Calculated properties

Task: estimate the WC result for O$_{3}$SiZn [#12].
Answer: calculated energy gap 2.92 eV

Task: estimate the HSE06@PBE result for SnSiO4 [P21] (+3% biaxial strain in the (001) plane, other dimensions held).
Answer: calculated energy gap 4.93 eV